Simulation summary

| Formula | Symmetry | System | Theory | Surface energy [J m⁻²] |
|---|---|---|---|---|
| Ruddlesden–Popper SRO327 | Ccce | (110) facet, O (out of SrO<sub>2</sub>) termination above SrO (out of SrO<sub>2</sub>) and O | r²SCAN | 1.4 |
| rhombohedral antimony(III) iodide | R-3 | (10-11) facet, I termination above I and Sb | r²SCAN+rVV10 | 0.2 |
| RhAsO<sub>4</sub> | I4<sub>1</sub>md | (100) facet, O termination above RhAsO<sub>2</sub> | r²SCAN | 1.0 |
| Sc2Rh5GaB2 | P4/mbm | (110) surface, ending in half a plane of Ga over ScRh2 | r²SCAN | 2.1 |
| Ca2RhPtZn | Imm2 | (010) surface, ending in Ca over RhPtZn | r²SCAN | 0.9 |
| barium bismuth sulfide (BaBi<sub>2</sub>S<sub>4</sub>) | Cmcm | (130) facet, BaS termination above 2 S | r²SCAN+rVV10 | 0.5 |
| SnLi<sub>2</sub>TeO<sub>6</sub> | Pnn2 | (010) facet, O termination above 2 O | r²SCAN | 1.5 |
| strontium ruthenium oxide (Sr<sub>4</sub>Ru<sub>3</sub>O<sub>10</sub>) | Cmce | (110) facet, O (out of RuO) termination above SrO<sub>2</sub>, Ru (out of RuO) and SrO<sub>2</sub> | r²SCAN | 1.4 |
| barium zinc chloride (BaZnCl<sub>4</sub>) | Pbcn | (010) facet, 2 Cl termination above Zn | r²SCAN+rVV10 | 0.3 |
| MgRu2Ga2 | P4/mbm | (210) surface, ending in half a plane of Mg over Ga | r²SCAN | 1.7 |
| calcium indium nitride (Ca<sub>19</sub>In<sub>8</sub>N<sub>7</sub>) | Fm-3m | (100) facet, In<sub>4</sub>N termination above 5 Ca | r²SCAN | 0.8 |
| GaLiSiO<sub>4</sub> | Pna2<sub>1</sub> | (110) facet, Li termination above O and LiO | r²SCAN | 1.0 |
| zirconium gallium nitride (Zr<sub>3</sub>GaN) | Cmcm | (010) facet, a half-occupied layer of Ga termination above 2 Zr | r²SCAN | 2.1 |
| Ba2NbWN5 (100) | Cmc21, orthorhombic | terminated by Ba2NbWN5 over Ba2NbWN5 | r²SCAN | 1.0 |
| Fe2GeO4 | I41/a | (001) surface, ending in half a plane of Fe2O4 over Ge, Fe2O4 and Ge | r²SCAN+U | 1.2 |
| lanthanum copper silicide (LaCuSi) | P6<sub>3</sub>/mmc | (0001) facet, a half-occupied layer of La termination above CuSi | r²SCAN | 1.4 |
| La<sub>6</sub>SiP<sub>4</sub> | Cmcm | (010) facet, 2 La termination above La | r²SCAN+rVV10 | 1.4 |
| tetragonal Pb<sub>2</sub>CsCl<sub>5</sub> | - | (001) facet, a half-occupied layer of Cs termination above 2 Cl | r²SCAN+rVV10 | 0.2 |
| intermetallic Fe<sub>2</sub>Co<sub>3</sub>Ni<sub>2</sub> | C2/m | (001) facet, Co termination above Ni | r²SCAN | 2.5 |
| Ba(ClO<sub>4</sub>)<sub>2</sub>·3H<sub>2</sub>O | P6<sub>3</sub>/m | (10-12) facet, O (out of OH<sub>2</sub>) termination above OH (out of ClO<sub>3</sub>H), ClO<sub>2</sub> (out of ClO<sub>3</sub>H), O, 2 O, 2 H (out of OH<sub>2</sub>) and Cl | r²SCAN | 0.2 |
| titanium molybdenum aluminum carbide (TiMo<sub>2</sub>AlC<sub>2</sub>) | P6<sub>3</sub>/mmc | (10-10) facet, 0.5 Al (out of TiAl) termination above Mo (out of MoC), C (out of MoC), TiAl<sub>0.5</sub> (out of TiAl) and MoC | r²SCAN | 2.0 |
| iron aluminum silicide (Fe<sub>3</sub>Al<sub>2</sub>Si<sub>3</sub>) | P-1 | (10-1) facet, FeAl termination above Si | r²SCAN | 2.0 |
| LaPd2Ga2 | P4/nmm | (100) surface, ending in LaPd2Ga2 over LaPd2Ga2 | r²SCAN | 1.2 |
| palladium telluride (Pd<sub>3</sub>Te<sub>4</sub>) | C2/m | (20-1) facet, Te termination above Pd | r²SCAN | 0.3 |
| CaSn(AsO4)2 | C2/m | (11-2) surface, ending in O over O | r²SCAN | 0.7 |
| barium zirconium borate | R-3c | (0001) facet, a half-occupied layer of Ba termination above BO<sub>3</sub> | r²SCAN | 0.7 |
| copper(II) hexafluoroantimonate | P-1 | (100) facet, F termination above F | r²SCAN+rVV10 | 0.3 |
| FeIn(AsO4)2 (100) | I-4m2, tetragonal | terminated by 2 O over FeInAs2O4 | r²SCAN+U | 0.6 |
| erbium platinum antimonide (ErPtSb) | F-43m | (110) facet, ErPtSb termination above ErPtSb | r²SCAN | 1.3 |
| scandium iridium germanide (Sc<sub>4</sub>Ir<sub>7</sub>Ge<sub>6</sub>) | Im-3m | (100) facet, a half-occupied layer of Sc<sub>4</sub>Ir<sub>2</sub> termination above Ge | r²SCAN | 2.1 |
| ZrCuGeP | P4/nmm | (112) surface, ending in P over Zr2Cu2Ge2 | r²SCAN | 1.3 |
| Sc5Se6 | C2/m | (10-1) surface, ending in Sc5Se6 over Sc5Se6 | r²SCAN | 0.5 |